CaV4O10 (Pmm2)
functional: r2SCAN+U and HSE06
highest LO frequency of the IR-active modes: 1096 cm-1

Sr3Al2P4 (Pnnm), at 300 K
functional: r2SCAN+rVV10
phonon frequency at 50% of cumulative κ_lat (grain size 100 nm): 73 cm-1
phonon frequency at 90% of cumulative κ_lat (grain size 100 nm): 221 cm-1

hexagonal cadmium sulfide
functional: DFT (r2SCAN)
n (E ⊥ c): 2.317
refractive index n_c (E ∥ c): 2.333
experiment: refractive index 2.506 (greenockite, at 589 nm, in the basal plane, 293 K), refractive index 2.529 (greenockite, at 589 nm, along c, 293 K)

Re3P4 (C2/m)
functional: DFT (r2SCAN)
vibrational contribution to the free energy at 50 K: 48 meV per atom
vibrational contribution to the free energy at 100 K: 46 meV per atom
vibrational contribution to the free energy at 200 K: 35 meV per atom
vibrational contribution to the free energy at 298 K: 15 meV per atom
vibrational contribution to the free energy at 600 K: -87 meV per atom
vibrational contribution to the free energy at 1000 K: -280 meV per atom

YWN3 (Cmcm)
functional: DFT (r2SCAN)
energy above hull (E_hull): 28 meV per atom
crystal binding energy relative to isolated atoms: 6.49 eV/atom
mass density: 7.67 g/cm3
formation energy with SOC: -1.183 eV/atom

La3SnTe2 (Immm)
functional: PBEsol+SOC
a-axis resistivity at room temperature: 32 μΩ-cm
resistivity ρ_b at room temperature: 27 μΩ-cm
c-axis resistivity at room temperature: 30 μΩ-cm

brannerite-type manganese metavanadate, temperature: 300 K
functional: r2SCAN+U
phonon frequency at 50% of cumulative κ_lat (grain size 100 nm): 128 cm-1
phonon frequency at 90% of cumulative κ_lat (grain size 100 nm): 576 cm-1

BaSbBr (P21/m)
functional: r2SCAN+rVV10
root-mean-square displacement of Ba along one axis at 298 K: 0.104 Å
root-mean-square displacement of Sb along one axis at 298 K: 0.105 Å
root-mean-square displacement of Br along one axis at 298 K: 0.120 Å

SrMg2BiSb (P3m1)
functional: r2SCAN+rVV10
root-mean-square displacement of Sr along one axis at 0 K: 0.046 Å
root-mean-square displacement of Mg along one axis at 0 K: 0.061 Å
root-mean-square displacement of Bi along one axis at 0 K: 0.036 Å
root-mean-square displacement of Sb along one axis at 0 K: 0.040 Å

Ca2BiO2(AsO4) (Cmc21), holes
functional: HSE06+SOC
remark: The holes are so heavy that they may hop rather than move in bands, which the calculation assumes
thermoelectric power at 600 K and a carrier density of 1e+18 cm⁻³: 788 μV/K
thermoelectric power at 600 K and a carrier density of 1e+19 cm⁻³: 590 μV/K
thermoelectric power at 600 K and a carrier density of 1e+20 cm⁻³: 391 μV/K
thermoelectric power at 600 K and a carrier density of 1e+21 cm⁻³: 190 μV/K

MnV2Se2S2 (C2/m)
functional: DFT (r2SCAN)
root-mean-square displacement of selenium atoms along a at 298 K: 0.076 Å
rms displacement of Se along the b axis at 298 K: 0.082 Å
298 K rms displacement ⟨u_c²⟩^(1/2) of selenium atoms: 0.077 Å
root-mean-square displacement of sulfur atoms along a at 298 K: 0.082 Å
rms displacement of S along the b axis at 298 K: 0.079 Å
298 K rms displacement ⟨u_c²⟩^(1/2) of sulfur atoms: 0.077 Å

Cu2ZnTiS4 (I-42m), hole-type charge carriers
functional: r2SCAN+SOC
remark: The undoped crystal's own electrons and holes change the coefficient by 10 μV/K or more up to 10¹⁸ per cm³ at 600 K and up to 10¹⁹ at 900 K, and the second set's often at heavier doping and lower temperature too. Those values, of which some even have their sign reversed, hang on the gap, and on giving electrons and holes the same relaxation time. r2SCAN usually makes a gap too narrow. HSE06 gives these bands a gap of 1.64 eV
thermoelectric power at 600 K and a carrier density of 1e+18 cm⁻³: 653 μV/K
thermoelectric power at 600 K and a carrier density of 1e+19 cm⁻³: 586 μV/K
thermoelectric power at 600 K and a carrier density of 1e+20 cm⁻³: 390 μV/K
thermoelectric power at 600 K and a carrier density of 1e+21 cm⁻³: 200 μV/K

β-NaFeO2-type lithium thioindate, hole-type charge carriers
functional: r2SCAN+SOC
thermoelectric power at 600 K and a carrier density of 1e+18 cm⁻³: 714 μV/K
thermoelectric power at 600 K and a carrier density of 1e+19 cm⁻³: 516 μV/K
thermoelectric power at 600 K and a carrier density of 1e+20 cm⁻³: 321 μV/K
thermoelectric power at 600 K and a carrier density of 1e+21 cm⁻³: 144 μV/K

Cu3VTeS3 (R3m)
functional: r2SCAN+SOC
remark: The undoped crystal's own electrons and holes change the coefficient by 10 μV/K or more up to 10¹⁸ per cm³ at 900 K, and the second set's often at heavier doping and lower temperature too. Those values hang on the gap, and on giving electrons and holes the same relaxation time. r2SCAN usually makes a gap too narrow. HSE06 gives these bands a gap of 1.56 eV
undoped conductivity σ along lattice vector a divided by scattering time τ at 600 K: 0.0017 ×10¹⁸ per Ω m s
undoped conductivity σ along lattice vector a divided by scattering time τ at 900 K: 0.058 ×10¹⁸ per Ω m s
intrinsic c-axis conductivity per unit relaxation time (σ_c/τ) at T = 600 K: 0.0019 ×10¹⁸ per Ω m s
intrinsic c-axis conductivity per unit relaxation time (σ_c/τ) at T = 900 K: 0.060 ×10¹⁸ per Ω m s

BaGaPO (P3m1), temperature: 300 K
functional: DFT (r2SCAN)
single-grain lattice thermal conductivity κ_l (a axis, 100 nm grain): 4.1 W/m·K
intragrain lattice thermal conductivity along b for a grain size of 100 nm: 4.1 W/m·K
κ_L ∥ c (within one 100 nm grain): 2.1 W/m·K

CoScTe (F-43m), temperature: 300 K
functional: DFT (r2SCAN)
third-order force as a percentage of the second-order force for classical thermal displacements: 14
Γ_4ph as a percentage of Γ_total for heat-carrying phonons: 5
wave-like tunneling share of κ_L in percent: 0.00